Computed values

## FeLi₄SbO₆ in C2, #5
r2SCAN+U results
incompressibility: 105 GPa

## cubic ZrB
DFT-r2SCAN results
E_f: -0.44 eV per atom

## Zr₂NaTe₄ in P2/m, #10
DFT-r2SCAN results
E_f: -1.12 eV per atom

## ordered BeGe₀.₅Si₀.₅P₂ in I4̄, #82
DFT-HSE06 results
calculated electronic band gap: 1.57 eV

## In₃PdSr(102) surface in Pnma, #62
DFT-r2SCAN results
surface energy: 0.79 J/m2

## MgY₂Se₄ spinel(111) surface
DFT-r2SCAN results
remark: perhaps lowered by a distortion
surface energy: 0.70 J/m2

## WC-type ZrSe
r2SCAN+rVV10 results
incompressibility: 130 GPa

## GaNi₂ in P6₃/mmc, #194
DFT-r2SCAN results
E_f: -0.30 eV per atom

## ZrAs₂ in Pnma, #62
derived from the RPA on formation and cohesion (on r2SCAN's orbitals) results
RPA heat of formation per unit mass: 1.122 kJ/g

## Ca2Mg(CO3)3 in P31c
the RPA on formation and cohesion (on r2SCAN's orbitals) results
E_coh (RPA): 5.56 eV per atom
ACFDT-RPA formation energy: -2.36 eV per atom

## NaInSe2 in R-3m, (10-14) surface
DFT-r2SCAN results
surface energy: 0.27 J/m2

## MoCu₃Se₄ in P4̄3m, #215
DFT-r2SCAN results
net magnetic moment μ: 0.12 μB per atom